First-principles data

crystal  theory  remark  result
HfYON glass (31.7 at.% Hf, 2.8 at.% Y, 61.6 at.% O and 3.9 at.% N)  r²SCAN  a learned potential made the glass  static dielectric constant 20.3
Te-S-Ge glass (28 at.% S and 20 at.% Ge, balance Te)  r²SCAN with HSE06's shift  a learned potential made the glass  refractive index at 1550 nm 3.545
AlZrON glass (26.8 at.% Al, 15.7 at.% Zr, 29.3 at.% O and 28.2 at.% N)  r²SCAN  a learned potential made the glass  static dielectric constant 16.0
amorphous Ag17Se83  r²SCAN+rVV10  a learned potential made the glass  density 5.248 g/cm³; Young's modulus 21.2 GPa; mean coordination 3.00; mean bond length 2.547 Å; formation energy 0.0730 eV/atom
amorphous Ge42As13Se45  r²SCAN with HSE06's shift  a learned potential made the glass; this method failed a lab check: Tauc gap, between like materials  calculated Tauc gap 0.947 eV
HfAlZrON glass (28.8 at.% Hf, 4 at.% Al, 3.2 at.% Zr, 51.8 at.% O and 12.2 at.% N)  r²SCAN+rVV10  a learned potential made the glass  density 8.761 g/cm³; Young's modulus 159 GPa; mean coordination of the cations 6.07; mean bond length 2.096 Å; formation energy -3.25 eV/atom
zinc tin indium gallium oxide glass (Zn0.3Sn0.28In0.24Ga0.18O1.49)  r²SCAN with HSE06's shift  a learned potential made the glass  refractive index at 633 nm 2.057
amorphous Fe57Ta19P16W8  r²SCAN  a learned potential made the glass  density 10.79 g/cm³; mean coordination 12.2; mean bond length 2.664 Å; formation energy -0.0599 eV/atom